{"compound": "Co_Sc substitution at the Σ5 (310)[001] STGB in Cu3Au-type Al3Sc", "system": "solute concentration per unit boundary area: 0.95 nm⁻²", "method": "r²SCAN", "remark": "not checked against measurements", "energy of segregation from the same kind of site in bulk Al3Sc to the most stable site (negative if bound) [eV]": -1.58}